Simulation summary

1. In5GaP4Sb2 (No. 6), Al_In defect (site 1 of 5), substituted fraction x = 1/10: DFT-HSE06 calculated widest DOS gap near the Fermi level EF 0.383 eV, calculated energy gap between occupied and unoccupied states 0.383 eV